When a sheet of PbPSe3 is calculated with LDA (remark: doubtful: it includes the strain energy of another functional's geometry), the heat of formation is -0.2 eV per atom.
When K2GeBr6 (space group P4/mnc) is calculated with PBE, the heat of formation is -1.2 eV per atom.
When SrPb2Zr3O9 (space group Amm2) is calculated with MACE-MPA-0 (machine-learned potential), the heat of formation is -2.8 eV per atom.
In experiments on HgTe (F-43m), the formation enthalpy is -33.89 kJ/mol. We ran PBEsol on wurtzite HgTe (space group P63mc) (started as Cmc21) and found that its heat of formation is -0.1 eV per atom.
When the Mn-Fe-Ni compound MnFeNi (space group Imm2) is calculated with MACE-MPA-0 (machine-learned potential), the heat of formation is 0.0 eV per atom.
We ran WC on Li2Fe3NbO8 (space group R-3m) (remark: not the ground state; doubtful: it includes the strain energy of another functional's geometry) and found that its heat of formation is -1.7 eV per atom.
We ran SevenNet-l3i5 (machine-learned potential) on the strontium calcium titanium oxide SrCaTi2O6 (space group Imm2) and found that its heat of formation is -3.1 eV per atom.
In the lab, SiO2 (α quartz, P3121) shows a formation enthalpy of -911 kJ/mol (298.15 K). We ran PBEsol on SiO2 (silica) (space group C2) and found that its heat of formation is -2.8 eV per atom.
When PrHoNi2P4 (space group Immm) is calculated with PBE, the heat of formation is -1.0 eV per atom.
When the Ru-Ni-Al compound Ru2NiAl (space group Fm-3m) is calculated with SevenNet-l3i5 (machine-learned potential), the heat of formation is -0.2 eV per atom.
We ran r2SCAN+rVV10 on the tantalum tungsten hafnium carbide Ta4WHfC6 (space group P3m1) (remark: doubtful: it includes the strain energy of another functional's geometry) and found that its heat of formation is -0.7 eV per atom.
Experimentally, GeTe (R3m) has a formation enthalpy of -32.64 kJ/mol (298 K). We ran rev-vdW-DF2 on GeTe (space group Ibam) and found that its heat of formation is 0.1 eV per atom.